Computed values

Compound, Case, Theory, Remark, Result
Ru(0001) (clean surface), "reaction RuCp2 → C10H9Ru* + H* (by C-H scission; RuCp2 = bis(cyclopentadienyl)ruthenium), supercell area of 1.01 nm²", rev-vdW-DF2//r²SCAN+rVV10, not checked against measurements, "final-state energy with products adsorbed, relative to reactants at infinite separation -2.27 eV"
amorphous SiO2 with 4.1 OH per nm², "reaction O-[C2H6ClSi]* + Ru(EtCp)2 → O-Ru(EtCp)* + [C2H6ClSi]EtCp (Ru(EtCp)2 = bis(ethylcyclopentadienyl)ruthenium) at a full inhibitor layer of dichlorodimethylsilane (bound by SiMe2Cl2 + H* → SiC2H6Cl* + HCl; 2.8 per nm²), less one molecule per cell,, 1.45 nm² cell", ωB97M-V//r²SCAN+rVV10, not checked against measurements; one patch of a glass that a learned potential made; the slab has a lower form, reaction energy between isolated reactants and isolated products 3.26 eV